Calculated properties

Formula	Symmetry	System	Functional	Remark	Result
InGa3N4	P-43m	Ce on In's site	r2SCAN with HSE06 band edges	further charges may be stable	emission width at 300 K (hole capture at charge 0) 0.39 eV
F2O3Sr2Ti	No. 129	oxygen-on-fluorine antisite, 2c lattice site at (0.25, 0.25, 0.56) in reduced coordinates	hybrid DFT (HSE06)	further charges may be stable	transition level above valence band (0/-1) 0.61 eV; transition level below conduction band (0/-1) 3.35 eV
BaGeF6 (barium hexafluorogermanate)	No. 166	substitutional arsenic on the germanium site	DD-RSH-CAM	-	transition level above valence band (+1/-1) 8.79 eV; transition level below conduction band (+1/-1) 4.09 eV
Cu2InAlS4	I-42m	Cu on In's site	r2SCAN with HSE06 band edges	-	transition level above valence band (0/-1) 0.24 eV; transition level below conduction band (0/-1) 1.52 eV; transition level above valence band (-1/-2) 1.50 eV; transition level below conduction band (-1/-2) 0.26 eV
BeO	-	O migration by the vacancy mechanism, wurtzite, charge +2	RPA+ on HSE06's orbitals	not checked against measurements	migration barrier (one hop, over the shortest distance, 2.68 Å) 2.30 eV
AlAs (aluminum arsenide)	-	pair made of substitutional tellurium on the arsenic site and substitutional silicon on the aluminum site	hybrid DFT (HSE06)	-	transition level above valence band (+2/0) 1.30 eV; transition level below conduction band (+2/0) 0.79 eV
vacancy-ordered double perovskite rubidium hexaiodopalladate(100) slab	-	terminated by a half-occupied layer of Rb over I	r2SCAN+rVV10	-	outer atoms move out from slab middle (Rb) -0.51 Å
CaF2	Fm-3m	interstitial F next to interstitial F	hybrid DFT (HSE06)	shallow levels aren't counted	highest stable charge 1 e; lowest stable charge -2 e
rocksalt zirconium carbide	No. 225	Co at infinite dilution	DFT (r2SCAN)	it replaces C; with a chemical potential of -1.29 eV for the replaced atom	heat of solution from its element 3.36 eV
Be2Ge2As3P	C2	Li on Be's site	DD-RSH-CAM	-	transition level above valence band (0/-1) 0.04 eV; transition level below conduction band (0/-1) 1.30 eV
CdMgP4Sn2(110) slab	No. 82	terminated by MgSnP2 over CdSnP2, from the bulk band edges	hybrid DFT (HSE06)	-	electron affinity 3.94 eV
In2O9Sc4	No. 165	scandium vacancy, 4d site at (1/3, 2/3, 0.31)	r2SCAN with HSE06 band edges	-	transition level above valence band (+3/+2) 0.56 eV; transition level below conduction band (+3/+2) 4.87 eV; transition level above valence band (+2/+1) 1.22 eV; transition level below conduction band (+2/+1) 4.20 eV; transition level above valence band (-2/-3) 1.88 eV; transition level below conduction band (-2/-3) 3.55 eV